DFT results

We ran WC on CsRbMnI6 (space group F-43m, No. 216) and found that its cell volume per atom is 36.8 Å³/atom. When a (010)-oriented NbCoB2 surface (space group Pnma, No. 62) (4.7 Å thick film) is calculated with PBEsol, the γ_surf is 3.60 J m-2. When CoPt3Ni3 (space group R3m, No. 160) is calculated with PBEsol, the total magnetic moment per atom is 0.66 μ_B/atom. When a (100)-oriented BaMgAg surface (space group P4/nmm, No. 129) (7.0 Å thick film) is calculated with HSE06 (remark: doubtful), the mean density of states in a window of roughly ±0.2 eV centred on EF is 0.702 states/eV per atom. We ran PBEsol+DMFT on a neutral Co vacancy (4-fold site) in Co9B2Si4 (space group I-42m) (30-atom cell) and found that its largest long-lived d-shell local moment in the paramagnetic state is 0.279 Bohr magnetons and its largest instantaneous d-shell magnetic moment is 1.416 Bohr magnetons. When neutral antisite Mn on the Al sublattice (12-fold site) in Mn2CoAl3 (space group P4/mmm, No. 123) (24-atom cell, μi = μi(pure element)) is calculated with vdW-DF2 (remark: doubtful: it includes the strain energy of another functional's geometry), the E_f is 1.08 eV. We ran SCAN on neutral interstitial O in MgCrO4 (space group C2/m, No. 12) (24-atom cell, μi = μi(pure element)) (remark: doubtful: it includes the strain energy of another functional's geometry) and found that its E_f is 1.50 eV. We ran mBEEF on a (010)-oriented Cu2SnS3 surface (space group Fdd2, No. 43) (17.1 Å thick film) and found that its E_vac − E_CBM is 5.06 eV. We ran r2SCAN on Hf replacing Al in monoclinic AlNbO4 (25% Hf-doped) and found that its cell length a is 12.30 angstrom, its lattice parameter b is 3.819 angstrom, its unit-cell parameter c is 6.636 angstrom, its mean dopant-site bond length (CN = 6) is 2.065 angstrom and its volumetric strain based on volume per atom is 5.190 %. When a sheet of Ti3Te2 (space group I4/mmm, No. 139) (3L) is calculated with LDA, the mean density of states in a window of roughly ±0.2 eV centred on EF is 0.850 states/eV per atom. We ran PBEsol on a (110)-oriented CrNi5Zn4 surface (space group P4/mmm, No. 123) (7.3 Å thick film) and found that its γ_surf is 2.12 J m-2. When the (10-11) surface of SrLa2 (space group P-3m1) (9.3 Å film) is calculated with HSE06, the computed band gap Eg is 0.00 eV.